We ran the study of doping limits (r²SCAN, against HSE06's band edges) on the yttrium silver selenide Y5AgSe8 (space group C2/m) and found that its p-type pinning energy relative to the VBM is 0.68 eV, its n-type doping limit (E_CBM − EF) is 0.55 eV and its lesser of the p-type doping limit above EV and the n-type doping limit below EC is 0.55 eV. When famatinite-type In3GaAs4 is calculated with the study of doping limits (r²SCAN, against HSE06's band edges), the p-type pinning energy relative to the VBM is -0.59 eV and the n-type doping limit (E_CBM − EF) is -1.08 eV. We ran the study of doping limits (r²SCAN, against HSE06's band edges) on Cs2Ga2Te3S (space group C2/c) and found that its p-type pinning energy relative to the VBM is -0.28 eV, its n-type doping limit (E_CBM − EF) is 0.12 eV and its larger of the n-type and p-type doping limits is 0.12 eV. We ran the study of doping limits (r²SCAN, against HSE06's band edges) on the indium gallium oxide In3GaO6 (space group R-3) and found that its p-type pinning energy relative to the VBM is 1.09 eV and its n-type doping limit (E_CBM − EF) is -1.77 eV. When the sodium lithium antimonide NaLi2Sb (space group Fm-3m) is calculated with the study of doping limits (r²SCAN, against HSE06's band edges), the p-type pinning energy relative to the VBM is -0.85 eV and the n-type doping limit (E_CBM − EF) is 0.21 eV. We ran the study of doping limits (r²SCAN+rVV10, against HSE06's band edges) on Nd2SeS2 (space group Pnma) and found that its p-type pinning energy relative to the VBM is -0.08 eV and its n-type doping limit (E_CBM − EF) is -1.68 eV. When YAgSe2 (space group P-421m) is calculated with the study of doping limits (r²SCAN, against HSE06's band edges), the p-type pinning energy relative to the VBM is -0.16 eV, the n-type doping limit (E_CBM − EF) is 0.86 eV and the lesser of the p-type doping limit above EV and the n-type doping limit below EC is -0.16 eV. We ran the study of doping limits (r²SCAN+rVV10, against HSE06's band edges) on the lithium zinc selenide Li2ZnSe2 (space group P-4m2) and found that its p-type pinning energy relative to the VBM is 0.59 eV, its n-type doping limit (E_CBM − EF) is 0.95 eV and its lesser of the p-type doping limit above EV and the n-type doping limit below EC is 0.59 eV. When GeSi9 (space group R3m) is calculated with the study of doping limits (r²SCAN, against HSE06's band edges), the p-type pinning energy relative to the VBM is -1.37 eV and the n-type doping limit (E_CBM − EF) is -1.52 eV. We ran the study of doping limits (r²SCAN+rVV10, against HSE06's band edges) on the potassium antimonide KSb (space group P2_1/c) and found that its p-type pinning energy relative to the VBM is -0.54 eV and its n-type doping limit (E_CBM − EF) is -0.39 eV. We ran the study of doping limits (r²SCAN+rVV10, against HSE06's band edges) on La4PoTe5 (space group Pmc2_1) and found that its p-type pinning energy relative to the VBM is -0.13 eV and its n-type doping limit (E_CBM − EF) is -1.38 eV. When Ge15Si2 (space group F-43m) is calculated with the study of doping limits (r²SCAN, against HSE06's band edges), the p-type pinning energy relative to the VBM is -0.20 eV and the n-type doping limit (E_CBM − EF) is -1.05 eV. When BaSrBiInS5 (space group Cmc21) is calculated with the study of doping limits (r²SCAN+rVV10, against HSE06's band edges), the p-type pinning energy relative to the VBM is 0.43 eV, the n-type doping limit (E_CBM − EF) is 0.60 eV and the larger of the n-type and p-type doping limits is 0.60 eV. When Cd2TeSe (space group R3m) is calculated with the study of doping limits (r²SCAN+rVV10, against HSE06's band edges), the p-type pinning energy relative to the VBM is -0.30 eV and the n-type doping limit (E_CBM − EF) is -0.73 eV. We ran the study of doping limits (r²SCAN, against HSE06's band edges) on R-Nb2O5 and found that its p-type pinning energy relative to the VBM is 1.64 eV. We ran the study of doping limits (r²SCAN+rVV10, against HSE06's band edges) on Sr2PbSnTe4 (space group R-3m) and found that its p-type pinning energy relative to the VBM is -0.07 eV and its n-type doping limit (E_CBM − EF) is 0.84 eV. When the sodium calcium yttrium telluride NaCa2YTe4 (space group P2/m) is calculated with the study of doping limits (r²SCAN+rVV10, against HSE06's band edges), the p-type pinning energy relative to the VBM is 0.52 eV and the n-type doping limit (E_CBM − EF) is -0.37 eV. When the cadmium iridium selenide CdIr2Se4 (space group Fd-3m) is calculated with the study of doping limits (r²SCAN+rVV10, against HSE06's band edges), the p-type pinning energy relative to the VBM is -0.45 eV and the n-type doping limit (E_CBM − EF) is 0.39 eV. We ran the study of doping limits (r²SCAN+rVV10, against HSE06's band edges) on the cadmium indium tin nitride CdIn2SnN4 (space group Pc) and found that its p-type pinning energy relative to the VBM is 1.97 eV and its n-type doping limit (E_CBM − EF) is -1.72 eV. When BiSbSeS2 (space group Pnma) is calculated with the study of doping limits (r²SCAN+rVV10, against HSE06's band edges), the p-type pinning energy relative to the VBM is 0.46 eV and the n-type doping limit (E_CBM − EF) is 0.16 eV. We ran the study of doping limits (r²SCAN, against HSE06's band edges) on SrPbTi2O6 (space group I4mm) and found that its p-type pinning energy relative to the VBM is 0.79 eV and its n-type doping limit (E_CBM − EF) is 0.44 eV. We ran the study of doping limits (r²SCAN, against HSE06's band edges) on ZrS2 (space group Pnnm) and found that its p-type pinning energy relative to the VBM is 0.84 eV and its n-type doping limit (E_CBM − EF) is -0.23 eV. When In2GeTeSe (space group P3m1) is calculated with the study of doping limits (r²SCAN+rVV10, against HSE06's band edges), the p-type pinning energy relative to the VBM is -0.47 eV. When GeSi6C7 (space group P6_3) is calculated with the study of doping limits (r²SCAN, against HSE06's band edges), the p-type pinning energy relative to the VBM is -0.64 eV, the n-type doping limit (E_CBM − EF) is -0.61 eV and the larger of the n-type and p-type doping limits is -0.61 eV. We ran the study of doping limits (r²SCAN, against HSE06's band edges) on the tin germanide SnGe9 (space group I-4) and found that its p-type pinning energy relative to the VBM is -1.55 eV and its n-type doping limit (E_CBM − EF) is -0.60 eV. When chalcopyrite-type CuPN2 is calculated with the study of doping limits (r²SCAN, against HSE06's band edges), the p-type pinning energy relative to the VBM is -1.37 eV and the n-type doping limit (E_CBM − EF) is 2.32 eV. We ran the study of doping limits (r²SCAN, against HSE06's band edges) on the thallium vanadium oxide Tl3VO4 (space group P6_3) and found that its p-type pinning energy relative to the VBM is 0.52 eV. When NaScSe2 (space group R-3m) is calculated with the study of doping limits (r²SCAN, against HSE06's band edges), the p-type pinning energy relative to the VBM is -0.19 eV, the n-type doping limit (E_CBM − EF) is -0.52 eV and the larger of the n-type and p-type doping limits is -0.19 eV. We ran the study of doping limits (r²SCAN+rVV10, against HSE06's band edges) on SrNdSbS4 (space group Pnma) and found that its p-type pinning energy relative to the VBM is 0.68 eV, its n-type doping limit (E_CBM − EF) is 0.88 eV and its lesser of the p-type doping limit above EV and the n-type doping limit below EC is 0.68 eV. When BiGaTeO6 (space group P312) is calculated with the study of doping limits (r²SCAN, against HSE06's band edges), the p-type pinning energy relative to the VBM is 0.73 eV and the n-type doping limit (E_CBM − EF) is 1.08 eV. We ran the study of doping limits (r²SCAN, against HSE06's band edges) on the copper magnesium tantalum oxide Cu3Mg2TaO6 (space group C2/m) and found that its p-type pinning energy relative to the VBM is -0.41 eV and its n-type doping limit (E_CBM − EF) is 1.30 eV. When CdCN2 (space group R-3m) is calculated with the study of doping limits (r²SCAN+rVV10, against HSE06's band edges), the p-type pinning energy relative to the VBM is 0.35 eV and the n-type doping limit (E_CBM − EF) is 0.96 eV.